Ge(110), with one H on each top Ge atom, recoil ejection of H from the surface, kick along the outward normal to the H atom, which has 1 H-Ge bond to the surface and is outermost, 1.36 nm² cell at 0 K | r2SCAN | pre-recoil H–Ge bond distance between the kicked species and the surface: 1.55 angstrom | QTAIM charge of the kicked H atom prior to the kick: -0.28 e